[transition-state theory on rev-vdW-DF2//r2SCAN+rVV10] unmodified anatase TiO2(101), etch step *OH + *OH → *O + H2O(g) (H2O forming from OH and a neighbouring OH; once the site has reacted with 2 HF), A = 1.16 nm² per surface cell (remark: not checked against measurements; the initial surface may have a lower form; the products lie above the transition state): base-10 logarithm of the rate constant over the barrier, in s⁻¹, at 25 °C = 3.7, base-10 logarithm of the rate constant over the barrier, in s⁻¹, at 250 °C = 7.3, base-10 logarithm of the rate constant over the barrier, in s⁻¹, at 600 °C = 9.1
[LAK on r2SCAN geometries] Ga2O3 (amorphous), O atom (neighbours Ga at 1.85 Å (which has 4 O), Ga at 1.90 Å (5 O), Ga at 1.99 Å (4 O); H at 2.21 Å; 2.22 Å from the defect) at interstitial H (charge -1; as H on metal; nearest metals Ga at 1.6 Å, Ga at 1.7 Å, Ga at 2.5 Å, Ga at 2.6 Å and Ga at 3.2 Å) (remark: such values missed their lab check; a learned potential made the glass; usually not the lowest form at this charge): C_Q(¹⁷O) = 4.40 MHz, quadrupolar asymmetry parameter η_Q = 0.52
[DD-r2SCAN] monoclinic HfO2 (P21/c), interstitial B, net spin 1 μB at charge +2 and 0 μB at charge +1, in a metastable form at charge +2 (remark: one charge is never the lowest (negative U)): (2+/+) double donor level above the valence band = 3.56 eV, (2+/+) double donor level below the conduction band = 3.02 eV
[r2SCAN+rVV10] W (110), bare, reaction Hf(NMe2)4 → C8H23HfN4* + H* (by C-H scission; Hf(NMe2)4 = tetrakis(dimethylamido)hafnium) at a full inhibitor layer of 1,2-ethanedithiol (bound by ethanedithiol → C2H4* + 2 S* + H2; 2.0 per nm²), less one molecule per cell,, slab cell with a surface area of 1.48 nm² (remark: not checked against measurements): saddle-point energy relative to the isolated reactants = -1.20 eV, activation barrier from the adsorbed state = 0.23 eV, shift of the transition-state energy by the inhibitor, inhibited less uninhibited surface, each at its best site = 2.42 eV, reaction energy from the separated reactants to the adsorbed products = -1.64 eV
[HSE06] bixbyite In2O3 (Ia-3), Zn on In's site, charge +1, spin 1, on the In site with 6 O at a mean 2.19 Å, about C2 symmetry (remark: a lower, rearranged state exists): total net spin on indium atoms = -0.05 electrons, total net spin on oxygen atoms = 2.05 electrons, total net spin on zinc atoms = 0.01 electrons
[PBE0-D3(BJ)//ωB97X-D3(BJ)] gas-phase dissociative electron attachment e⁻ + BH2(OMe) → BH(OMe)⁻ + H (remark: not checked against measurements): thermochemical threshold at 0 K = 4.26 eV
[LAK + Boltzmann transport with a constant mean free path] Ni2Zn3Si (Fd-3m, No. 227), cell and coordinates from the r²SCAN meta-GGA (remark: not checked against measurements): relative resistivity change in a transverse magnetic field (orbital effect, averaged over three axes, B times mean free path of 100 T nm) = 3.4 %, relative resistivity change in a transverse magnetic field (orbital effect, averaged over three axes, B times mean free path of 1000 T nm) = 48 %, longitudinal Lorentz-force magnetoresistance Δρ/ρ_0 (three-axis mean, B × mean free path = 100 T nm) = 2.0 %, longitudinal Lorentz-force magnetoresistance Δρ/ρ_0 (three-axis mean, B × mean free path = 1000 T nm) = 33 %
[transition-state theory on optB88-vdW//r2SCAN+rVV10] hydroxylated monoclinic ZrO2 (-111) surface with a bridging OH density of 4.5 nm⁻², HfCl4 adsorbed on a full inhibitor layer of aniline (bound by aniline + OH* → C6H6N* + H2O; 2.3 per nm²), slab cell with a surface area of 1.33 nm² (remark: not checked against measurements; with estimated vibrations): E_a(molecular desorption, 250 °C) in the Arrhenius rate law = 1.35 eV, log10[k_des,mol (s⁻¹)] at 150 °C = 1.2, log10[k_des,mol (s⁻¹)] at 250 °C = 4.3, log10[k_des,mol (s⁻¹)] at 350 °C = 6.3
[binary-encounter-Bethe (BEB) theory on Hartree-Fock orbitals with an ωB97M-V threshold] gaseous InH3(NH3), name: amminetrihydridoindium (remark: not checked against measurements): σ_ion (total, electron impact, 10 eV) = 0.116 Å², σ_ion (total, electron impact, 12 eV) = 0.909 Å², σ_ion (total, electron impact, 15 eV) = 2.13 Å², σ_ion (total, electron impact, 20 eV) = 3.89 Å², σ_ion (total, electron impact, 30 eV) = 6.30 Å², σ_ion (total, electron impact, 50 eV) = 8.27 Å²
[r2SCAN] N at the coincidence interface of Ru(0001) with N-terminated TiN(111), areal solute density 1/1.01 nm⁻², commensurate 16:13 surface cells, θ = 13.9°, ε(TiN) = 0.3%, 0.3% (remark: this method missed its lab check; an idealized interface, with no sites tried inside the TiN): change in ideal work of separation per segregant atom, Rice-Wang thermodynamic model, segregant on the Ru fracture surface (negative if embrittling) = -2.42 eV, change in work of separation per area for cleavage that leaves the solute on ruthenium = -0.38 J/m^2
[rev-vdW-DF2] RhAl(110) slab with Al/Rh termination carrying adsorbed Al(acac)Cl2, acac: acetylacetonate (remark: this method missed its lab check on binding energies): harmonic Gibbs free energy of adsorption at 10 Pa and 200 °C = -0.06 eV, harmonic Gibbs free energy of adsorption at 10 Pa and 300 °C = 0.27 eV, harmonic Gibbs free energy of adsorption at 10 Pa and 400 °C = 0.60 eV
[r2SCAN] In (I4/mmm, No. 139), decohesion between adjacent (001) planes, body-centred tetragonal structure, cut between atomic planes 2.52 Å apart (remark: in r2SCAN the structure is unstable, or nearly so, even before it's strained): rigid-body separation energy E_sep at a crack opening of 0.15 Å = 0.015 J/m^2, rigid-body separation energy E_sep at a crack opening of 0.3 Å = 0.058 J/m^2, rigid-body separation energy E_sep at a crack opening of 0.45 Å = 0.108 J/m^2, rigid-body separation energy E_sep at a crack opening of 0.6 Å = 0.162 J/m^2, rigid-body separation energy E_sep at a crack opening of 0.65 Å = 0.181 J/m^2, rigid-body separation energy E_sep at a crack opening of 0.8 Å = 0.235 J/m^2
[ωB97M-V//ωB97X-D3(BJ)] gas-phase ion-pair formation e⁻ + Ru(C6H6)(chd) → Ru(chd)⁻ + C6H6⁺ + e⁻, chd: 1,3-cyclohexadiene (remark: not checked against measurements): thermochemical threshold at 0 K = 11.83 eV
[scalar-relativistic r2SCAN] two-atom system of uncharged Zn and Y in free space, lowest-energy electronic solution found: energy of the second-lowest electron configuration found relative to the lowest at r = 0.25 Å = 0.39 eV, energy of the second-lowest electron configuration found relative to the lowest at r = 0.3 Å = 0.08 eV, energy of the second-lowest electron configuration found relative to the lowest at r = 0.4 Å = 0.20 eV, energy of the second-lowest electron configuration found relative to the lowest at r = 0.45 Å = 0.49 eV, energy of the second-lowest electron configuration found relative to the lowest at r = 0.5 Å = 0.40 eV, energy of the second-lowest electron configuration found relative to the lowest at r = 0.6 Å = 0.16 eV
[r2SCAN+rVV10] bare (110) face of RuAl, N atom (bonded to N and O) of intact adsorbed N2O, adsorbed at a surface density of 1.00 × 10¹⁴ per cm² (remark: at best metastable, as a reacted form is lower): bond length d(N-N) = 1.21 Å, bond length d(N-O) = 1.35 Å, height along the surface normal, measured from the adsorbate-free slab's topmost heavy atom = 2.7 Å
[rev-vdW-DF2] Ti(CH3C(CH2)CH3)F3 adsorbed on Al-terminated Al3Ti(110): net Bader charge of the adsorbate = -2.58 e, ΔΦ (after minus before adsorption) at one adsorbate per 1.4 nm² = 0.01 eV, wavenumber of the stiffest harmonic adsorbate mode = 2990 cm^-1